compound; system; theory; remark; 0 K emission peak width (FWHM) for capture of a VBM hole by the -1 charge state [eV]
baddeleyite-type hafnium oxide; Nb_Hf center, net spin 1 μB at charge 0 and 2 μB at charge -1; r²SCAN; "the host also self-traps holes; such values missed their lab check"; 0.52